According to r²SCAN+rVV10, Mn2TaTe3 (manganese tantalum telluride) [P21/m] has an out-of-plane distance between a layer's outermost nuclei of 4.03 Å, a repeat distance per layer in the bulk of 6.90 Å and a nearest atom-pair distance across the interlayer gap of 3.86 Å.
At the r²SCAN with HSE06 band edges level, niobium on the hafnium site in Hf3SnO8 (hafnium tin oxide) [P2] (site 1a at 0 0 0) (remark: further charges may be stable) shows a photoluminescence linewidth at 300 K for recombination of a valence-band hole with the defect in charge state 0 of 0.64 eV.